## Nb₂PdO₆ in C2/m
TASK results
remark: doubtful
hole effective mass (harmonic mean over directions): 2.608 m₀

## aluminum nitride in F4̄3m, at 3 GPa
LAK results
remark: doubtful
hole effective mass (harmonic mean over directions): 0.718 m₀

## Zn₂KCsAs₂ in P3̄m1
PBEsol+D3 results
hole effective mass (harmonic mean over directions): 0.091 m₀

## Na2ThP2 in P-3m1
HSE results
remark: doubtful
hole effective mass (harmonic mean over directions): 0.950 m₀

## carbon diselenide in P4₂/mnm
rev-vdW-DF2 results
remark: doubtful
hole effective mass (harmonic mean over directions): 0.879 m₀

## monoclinic zirconium oxide in P2₁/c, -4.5% uniaxial strain along [001]
GGA-PBEsol results
remark: doubtful
hole effective mass (harmonic mean over directions): 1.617 m₀

## CaSr₂Ba₃O₆ in C2
GGA-PBEsol results
hole effective mass (harmonic mean over directions): 2.155 m₀

## C10H8I2N2Pt in C2/c, at 1 GPa
r2SCAN+D3(BJ) results
remark: doubtful
hole effective mass (harmonic mean over directions): 2.473 m₀

## Cu4Sb4Se3STe4 in Pm, -1% biaxial strain in the (001) plane
rev-vdW-DF2 results
remark: doubtful
hole effective mass (harmonic mean over directions): 0.412 m₀

## BiScS₃ in R3c, +1% biaxial strain in the (0001) plane
HSE results
remark: doubtful: two programs disagree under PBEsol
hole effective mass (harmonic mean over directions): 0.965 m₀

## K2PdH6 in Fm-3m
LDA results
remark: doubtful
hole effective mass (harmonic mean over directions): 2.220 m₀

## NaVN2 in Fd-3m
LDA results
remark: doubtful
hole effective mass (harmonic mean over directions): 0.267 m₀

## Sr2TeCl2 in P-3m1
rev-vdW-DF2 results
remark: doubtful
hole effective mass (harmonic mean over directions): 0.769 m₀

## TaY₃S₇ in Cmcm
GGA-PBEsol results
remark: doubtful
hole effective mass (harmonic mean over directions): 0.569 m₀

## nitrogen in Immm, at 3 GPa
vdW-DF-cx results
remark: doubtful
hole effective mass (harmonic mean over directions): 3.640 m₀

## ZnInGaSe3Te in P1, -1.2% uniaxial strain along [100]
r²SCAN results
hole effective mass (harmonic mean over directions): 0.317 m₀
strain energy: 0.471 meV per atom
longitudinal stress in uniaxial tension (+) or compression (−): -0.422 GPa

## Al₅InP₆ in C222, -2.25% biaxial strain in the (001) plane
LDA results
hole effective mass (harmonic mean over directions): 0.329 m₀

## PbBF₅ in Pmn2₁
MGGAC results
remark: doubtful
hole effective mass (harmonic mean over directions): 2.352 m₀

## AlGaIn₆N₈ in P3m1
r²SCAN results
hole effective mass (harmonic mean over directions): 0.254 m₀

## ZrCaN₂O₈ in P3̄
LDA results
remark: doubtful
hole effective mass (harmonic mean over directions): 1.611 m₀

## GaAlTe₂ in Cm, +3% biaxial strain in the (001) plane, other dimensions held
LDA results
hole effective mass (harmonic mean over directions): 0.245 m₀

## Y6WO12 in R-3, -1% uniaxial strain along [0001]
r²SCAN results
remark: doubtful
hole effective mass (harmonic mean over directions): 2.186 m₀

## SnNaPO₅ in C2/c
r²SCAN results
remark: doubtful
hole effective mass (harmonic mean over directions): 3.352 m₀

## CdZnMg₂O₄ in P1, P1 order
vdW-DF2 results
remark: doubtful
hole effective mass (harmonic mean over directions): 1.433 m₀